- Al4Ir5Ge in P4/mmm, No. 123, under uniaxial strain of -2% in the [110] direction: HISS density of states N(E) averaged over approximately E_F ± 0.2 eV 0.167 states/eV per atom, uniaxial normal stress (compression negative) -6.537 GPa
- beta-Sn: optB88-vdW density of states N(E) averaged over approximately E_F ± 0.2 eV 0.510 states/eV per atom, ⟨v_F⟩ 12.02 10⁵ m/s
- SrLaAg2Si2 in P-3m1, on the lattice of SrLaAg2Ge2: DFT (PBEsol) (remark: doubtful: it relaxed to a cell whose proportions differ from the given one's by over 8%) density of states N(E) averaged over approximately E_F ± 0.2 eV 0.656 states/eV per atom
- Ag4PdYb in F-43m, No. 216: r2SCAN+SOC (remark: doubtful) density of states N(E) averaged over approximately E_F ± 0.2 eV 1.955 states/eV per atom
- Al4GaN2Sb3 in I-4m2, No. 119: SG4 density of states N(E) averaged over approximately E_F ± 0.2 eV 0.403 states/eV per atom
- Fe3WSi2 in P4/mmm, No. 123, under uniaxial strain of -0.75% in the [100] direction: revTPSS density of states N(E) averaged over approximately E_F ± 0.2 eV 0.484 states/eV per atom
- InRu2Al3 in P4/mmm: OFR2 density of states N(E) averaged over approximately E_F ± 0.2 eV 0.252 states/eV per atom
- GaTiSc2C in P4/mmm, No. 123: TASK density of states N(E) averaged over approximately E_F ± 0.2 eV 0.419 states/eV per atom
- ScY2AgC in P4/mmm, No. 123: OFR2 density of states N(E) averaged over approximately E_F ± 0.2 eV 1.058 states/eV per atom
- 1T-VSe2 in P-3m1, -0.8% biaxial strain in the (0001) plane: SCAN density of states N(E) averaged over approximately E_F ± 0.2 eV 0.495 states/eV per atom, ⟨v_F⟩ 1.881 10⁵ m/s, spin polarization near E_F 81.31 %, maximum local spin moment 1.342 μB
- HfTaWMo in Pmmm, on the lattice of TiTaWMo: rSCAN density of states N(E) averaged over approximately E_F ± 0.2 eV 1.075 states/eV per atom, ⟨v_F⟩ 5.669 10⁵ m/s
- RuRh in Pm-3m, No. 221, at the lattice parameters of RhAl: DFT (PBEsol) density of states N(E) averaged over approximately E_F ± 0.2 eV 2.055 states/eV per atom, ⟨v_F⟩ 3.116 10⁵ m/s
- CTi2 in P-3m1, No. 164: mBEEF density of states N(E) averaged over approximately E_F ± 0.2 eV 0.711 states/eV per atom, ⟨v_F⟩ 2.705 10⁵ m/s
- Mo6GeSi in Pm-3, No. 200: rev-vdW-DF2 density of states N(E) averaged over approximately E_F ± 0.2 eV 0.512 states/eV per atom
- MnCu2Ga in P4/mmm: r2SCAN+rVV10 (remark: not the ground state) density of states N(E) averaged over approximately E_F ± 0.2 eV 0.518 states/eV per atom, ⟨v_F⟩ 5.893 10⁵ m/s, spin polarization near E_F -35.62 %, maximum local spin moment 3.789 μB
- Zr2N in P-3m1, No. 164: hybrid DFT (HSE06) density of states N(E) averaged over approximately E_F ± 0.2 eV 0.611 states/eV per atom, ⟨v_F⟩ 3.474 10⁵ m/s
- InRh2Fe in P4/mmm, No. 123, at p = 9 GPa: hybrid DFT (HSE06) density of states N(E) averaged over approximately E_F ± 0.2 eV 0.172 states/eV per atom, spin polarization near E_F 42.38 %, maximum local spin moment 3.725 μB
- Sn3S4Te2 in P3m1, No. 156: DFT (LDA) density of states N(E) averaged over approximately E_F ± 0.2 eV 0.341 states/eV per atom
- ZnPtMg2Sr in I4mm, No. 107: hybrid DFT (HSE06) density of states N(E) averaged over approximately E_F ± 0.2 eV 0.401 states/eV per atom
- InGa3BAs5 in R3m: DFT (r2SCAN) density of states N(E) averaged over approximately E_F ± 0.2 eV 0.026 states/eV per atom
- WNi3In2 in P4/mmm: DFT (r2SCAN) density of states N(E) averaged over approximately E_F ± 0.2 eV 0.677 states/eV per atom
- NiPtIrTi in Pmmm, No. 47: DFT (r2SCAN) density of states N(E) averaged over approximately E_F ± 0.2 eV 0.750 states/eV per atom, ⟨v_F⟩ 2.886 10⁵ m/s
- Al3Ni2Co in P4/mmm, No. 123: MS-PBEl density of states N(E) averaged over approximately E_F ± 0.2 eV 0.418 states/eV per atom
- Al7Ru in Fmmm, No. 69: r2SCAN+SOC (remark: doubtful: the average over energy may be far from the value at the Fermi level itself, and can even change the other way) density of states N(E) averaged over approximately E_F ± 0.2 eV 0.357 states/eV per atom
- InAgAuCu in I-4m2, No. 119: HISS density of states N(E) averaged over approximately E_F ± 0.2 eV 0.244 states/eV per atom, ⟨v_F⟩ 14.72 10⁵ m/s
- RuTaSi in Cmcm, No. 63: hybrid DFT (HSE06) density of states N(E) averaged over approximately E_F ± 0.2 eV 0.436 states/eV per atom
- VZrHf2N4 in P4mm, No. 99, at the lattice parameters of Hf2ZrTiN4: HISS density of states N(E) averaged over approximately E_F ± 0.2 eV 0.183 states/eV per atom, spin polarization near E_F 5.79 %, maximum local spin moment 2.206 μB
- In2Ni in I4/mcm, No. 140: optB86b-vdW (remark: doubtful) density of states N(E) averaged over approximately E_F ± 0.2 eV 0.453 states/eV per atom
- 1T-GeTe2 in P-3m1: DFT (LDA) density of states N(E) averaged over approximately E_F ± 0.2 eV 0.536 states/eV per atom, ⟨v_F⟩ 11.07 10⁵ m/s
- Zr2Hf2P in P-3m1, No. 164: WC density of states N(E) averaged over approximately E_F ± 0.2 eV 0.929 states/eV per atom
- TaWGe in P4/nmm, on the lattice of TaVGe: DFT (PBEsol) density of states N(E) averaged over approximately E_F ± 0.2 eV 0.526 states/eV per atom, ħω_p (directional average) 5.208 eV, Drude plasma frequency for light polarized in the basal plane 5.952 eV, bare c-axis plasma frequency ω_p,c 3.243 eV, direction-averaged resistivity scaling figure of merit (ρ_0λ) 10.39 10⁻¹⁶ Ω m², resistivity–mean free path product in the basal plane 8.326 10⁻¹⁶ Ω m²
- V2Fe3Al in P4/mmm: AM05 density of states N(E) averaged over approximately E_F ± 0.2 eV 0.883 states/eV per atom, spin polarization near E_F 53.54 %, maximum local spin moment 0.922 μB